Calculated properties

When HfFe4Cu (F-43m) is calculated with LDA, the formation energy is -0.2 eV/atom.